First-principles data

NbVB (space group I4/mmm) was studied in r2SCAN, where its colour CIELAB (L*) equals 79, its colour CIELAB (a*) equals -1, its colour CIELAB (b*) equals 4 and its colour CIELAB (C*) equals 4.
Within r2SCAN, PtSnO4 (space group P2/m) is found to have a nearest neighbours (Pt–O) of 1.99 Å and a nearest neighbours (Sn–O) of 2.05 Å.
Within r²SCAN+U+rVV10, Li2MnBr5 (space group Cm) is found to have an electron density of states mass of 1.7 m_e, an effective density of conduction states at 300 K of 5.6e+19 per cm³, a distance to the next conduction band of its spin of 2.84 eV, a hole mass of 2.1 m_e, a hole density of states mass of 3.3 m_e and an effective density of valence states at 300 K of 1.5e+20 per cm³.
Within r²SCAN+rVV10 shifted to the HSE06 gap, TlLaS2 (space group R-3m) is found to have a refractive index at 589 nm (across c) of 2.70 and a refractive index at 589 nm (along c) of 2.71.